First-principles data

When Ta2MgSr3O9 (P-3m1) is calculated with r2SCAN meta-GGA, the B/G ratio is 1.64, the longitudinal speed of sound is 6.42 km/s, the shear-wave speed cs is 3.72 km/s, the average sound velocity is 4.13 km/s, the T_Debye is 525 K and the minimum lattice thermal conductivity κ_min is 1.4 W/(m K).
We ran r2SCAN meta-GGA on ZnLaF5 (C2/c) and found that its B/G ratio is 3.31, its longitudinal speed of sound is 5.13 km/s, its shear-wave speed cs is 2.38 km/s, its average sound velocity is 2.68 km/s, its T_Debye is 315 K and its minimum lattice thermal conductivity κ_min is 0.86 W/(m K).
We ran r2SCAN meta-GGA on FePdAs (P21/m) (remark: metallic, and in good metals electrons carry most of the heat) and found that its B/G ratio is 3.95, its longitudinal speed of sound is 4.36 km/s, its shear-wave speed cs is 1.90 km/s, its average sound velocity is 2.14 km/s, its T_Debye is 261 K and its minimum lattice thermal conductivity κ_min is 0.76 W/(m K).
When FeRhIrPt (Pmmm) is calculated with r2SCAN meta-GGA (remark: metallic, and in good metals electrons carry most of the heat), the B/G ratio is 1.90, the longitudinal speed of sound is 5.30 km/s, the shear-wave speed cs is 2.95 km/s, the average sound velocity is 3.28 km/s, the T_Debye is 406 K and the minimum lattice thermal conductivity κ_min is 1.1 W/(m K).
We ran r2SCAN+rVV10 on Ga2Na2GeSe6 (Fdd2) and found that its B/G ratio is 3.04, its longitudinal speed of sound is 3.08 km/s, its shear-wave speed cs is 1.47 km/s, its average sound velocity is 1.66 km/s, its T_Debye is 165 K and its minimum lattice thermal conductivity κ_min is 0.38 W/(m K).
We ran r2SCAN+rVV10 on C8H6Br2Cu2N4 (P21/c) and found that its B/G ratio is 3.09, its longitudinal speed of sound is 3.27 km/s, its shear-wave speed cs is 1.55 km/s, its average sound velocity is 1.75 km/s, its T_Debye is 226 K and its minimum lattice thermal conductivity κ_min is 0.67 W/(m K).
When Ni2LaSrSb2 (P-3m1) is calculated with r2SCAN meta-GGA (remark: metallic, and in good metals electrons carry most of the heat), the B/G ratio is 2.24, the longitudinal speed of sound is 4.17 km/s, the shear-wave speed cs is 2.21 km/s, the average sound velocity is 2.47 km/s, the T_Debye is 252 K and the minimum lattice thermal conductivity κ_min is 0.56 W/(m K).
When ordered Sc2Se0.5S2.5 (C2/m) is calculated with r2SCAN meta-GGA, the B/G ratio is 1.64, the longitudinal speed of sound is 5.73 km/s, the shear-wave speed cs is 3.33 km/s, the average sound velocity is 3.69 km/s, the T_Debye is 391 K and the minimum lattice thermal conductivity κ_min is 0.87 W/(m K).
We ran r2SCAN+rVV10 on YLa2P3 (I4/mmm) (remark: metallic, and in good metals electrons carry most of the heat) and found that its B/G ratio is 1.55, its longitudinal speed of sound is 5.56 km/s, its shear-wave speed cs is 3.27 km/s, its average sound velocity is 3.63 km/s, its T_Debye is 364 K and its minimum lattice thermal conductivity κ_min is 0.77 W/(m K).
We ran r2SCAN+U on PdMnBi2O6 (R3) and found that its B/G ratio is 2.42, its longitudinal speed of sound is 4.42 km/s, its shear-wave speed cs is 2.28 km/s, its average sound velocity is 2.56 km/s, its T_Debye is 324 K and its minimum lattice thermal conductivity κ_min is 0.91 W/(m K).
When AlNi2Y2 (C2/c) is calculated with r2SCAN meta-GGA (remark: metallic, and in good metals electrons carry most of the heat), the B/G ratio is 2.62, the longitudinal speed of sound is 4.99 km/s, the shear-wave speed cs is 2.51 km/s, the average sound velocity is 2.81 km/s, the T_Debye is 316 K and the minimum lattice thermal conductivity κ_min is 0.79 W/(m K).
When Zr5Sc (P-62m) is calculated with r2SCAN meta-GGA (remark: metallic, and in good metals electrons carry most of the heat), the B/G ratio is 1.90, the longitudinal speed of sound is 5.05 km/s, the shear-wave speed cs is 2.81 km/s, the average sound velocity is 3.13 km/s, the T_Debye is 325 K and the minimum lattice thermal conductivity κ_min is 0.72 W/(m K).
When Mo3TiB4 (Amm2) is calculated with r2SCAN meta-GGA (remark: metallic, and in good metals electrons carry most of the heat), the B/G ratio is 1.44, the longitudinal speed of sound is 8.68 km/s, the shear-wave speed cs is 5.21 km/s, the average sound velocity is 5.76 km/s, the T_Debye is 790 K and the minimum lattice thermal conductivity κ_min is 2.3 W/(m K).
We ran r2SCAN+rVV10 on AuSn4As2 (P-1) (remark: metallic, and in good metals electrons carry most of the heat) and found that its B/G ratio is 3.51, its longitudinal speed of sound is 3.24 km/s, its shear-wave speed cs is 1.47 km/s, its average sound velocity is 1.66 km/s, its T_Debye is 168 K and its minimum lattice thermal conductivity κ_min is 0.40 W/(m K).
We ran r2SCAN+U on BaFe2F7 (P-1) and found that its B/G ratio is 2.27, its longitudinal speed of sound is 4.52 km/s, its shear-wave speed cs is 2.38 km/s, its average sound velocity is 2.66 km/s, its T_Debye is 333 K and its minimum lattice thermal conductivity κ_min is 0.91 W/(m K).
When CuIrLa2Ge4 (Amm2) is calculated with r2SCAN meta-GGA (remark: metallic, and in good metals electrons carry most of the heat), the B/G ratio is 2.08, the longitudinal speed of sound is 4.42 km/s, the shear-wave speed cs is 2.39 km/s, the average sound velocity is 2.67 km/s, the T_Debye is 291 K and the minimum lattice thermal conductivity κ_min is 0.68 W/(m K).
We ran r2SCAN meta-GGA on GaFeV (I4mm) (remark: metallic, and in good metals electrons carry most of the heat) and found that its B/G ratio is 1.76, its longitudinal speed of sound is 5.45 km/s, its shear-wave speed cs is 3.10 km/s, its average sound velocity is 3.45 km/s, its T_Debye is 437 K and its minimum lattice thermal conductivity κ_min is 1.2 W/(m K).
When FeLaC2 (Cc) is calculated with r2SCAN meta-GGA (remark: metallic, and in good metals electrons carry most of the heat), the B/G ratio is 1.65, the longitudinal speed of sound is 6.17 km/s, the shear-wave speed cs is 3.57 km/s, the average sound velocity is 3.96 km/s, the T_Debye is 490 K and the minimum lattice thermal conductivity κ_min is 1.3 W/(m K).
When Tb2Cu(SO4)2(OH)4 (P21/c) is calculated with r2SCAN meta-GGA, the B/G ratio is 2.11, the longitudinal speed of sound is 5.21 km/s, the shear-wave speed cs is 2.81 km/s, the average sound velocity is 3.14 km/s, the T_Debye is 426 K and the minimum lattice thermal conductivity κ_min is 1.3 W/(m K).
When SnAgMg4 (C2/c) is calculated with r2SCAN meta-GGA (remark: metallic, and in good metals electrons carry most of the heat), the B/G ratio is 2.53, the longitudinal speed of sound is 4.11 km/s, the shear-wave speed cs is 2.09 km/s, the average sound velocity is 2.34 km/s, the T_Debye is 249 K and the minimum lattice thermal conductivity κ_min is 0.59 W/(m K).
When Ag3ZnAl2 (Pmmn) is calculated with r2SCAN meta-GGA (remark: metallic, and in good metals electrons carry most of the heat), the B/G ratio is 2.52, the longitudinal speed of sound is 4.56 km/s, the shear-wave speed cs is 2.32 km/s, the average sound velocity is 2.60 km/s, the T_Debye is 307 K and the minimum lattice thermal conductivity κ_min is 0.80 W/(m K).
When Zn5RuNi4 (Pmmm) is calculated with r2SCAN meta-GGA (remark: metallic, and in good metals electrons carry most of the heat), the B/G ratio is 2.58, the longitudinal speed of sound is 5.38 km/s, the shear-wave speed cs is 2.72 km/s, the average sound velocity is 3.05 km/s, the T_Debye is 397 K and the minimum lattice thermal conductivity κ_min is 1.2 W/(m K).
When Fe2Pd5Pt2 (C2/m) is calculated with r2SCAN meta-GGA (remark: metallic, and in good metals electrons carry most of the heat), the B/G ratio is 2.97, the longitudinal speed of sound is 4.69 km/s, the shear-wave speed cs is 2.26 km/s, the average sound velocity is 2.54 km/s, the T_Debye is 310 K and the minimum lattice thermal conductivity κ_min is 0.86 W/(m K).
We ran r2SCAN+rVV10 on Y4Te3Se2S2 (C2/m) and found that its B/G ratio is 2.10, its longitudinal speed of sound is 4.14 km/s, its shear-wave speed cs is 2.23 km/s, its average sound velocity is 2.49 km/s, its T_Debye is 243 K and its minimum lattice thermal conductivity κ_min is 0.51 W/(m K).